Compound & Symmetry & Case & Method & Remark & Result \\
\hline
Ca₂Ru₄Ge₂AsP & Amm2 & - & LDA & - & N(E) within ~0.4 eV of E_F 0.465 states/eV per atom; CaRu₂GeAs–CaRu₂GeP mixing energy (I4mm endmembers as reference) 0.758 meV/atom \\
InSc₂Zr & P4/mmm & - & PBEsol & - & C13 66.81 GPa; C33 96.34 GPa; C44 75.26 GPa; ħω_p (directional average) 3.676 eV; in-plane Drude plasma frequency 4.155 eV; free-carrier plasma energy in the c direction 2.450 eV \\
ZrSe & P4/nmm & on the lattice of ZrS & optB88-vdW & doubtful & ⟨v_F⟩ 4.108 10⁵ m/s \\
BeAl₂Te₃Se & P1 & - & rSCAN & doubtful: it includes the strain energy of another functional's geometry & formation enthalpy -0.64 eV/atom \\
ScAlBi2O6 & Cm & - & HSE06 & - & computed bandgap 3.36 eV \\
AuRhO2 & P63/mmc & - & SevenNet-l3i5 (machine-learned potential) & - & atomic volume 13.3 Å^3/atom \\
Sn₂Be₂SSe₃ & P3m1 & - & TM & doubtful: the cell isn't fully relaxed & formation enthalpy -0.48 eV/atom \\
ordered YSn₀.₇₅Ge₀.₂₅ & Cm & - & MACE-MPA-0 (machine-learned potential) & - & transverse acoustic velocity v_T in polycrystalline form 2.577 km s⁻¹; θ_D from elastic constants 285.3 K \\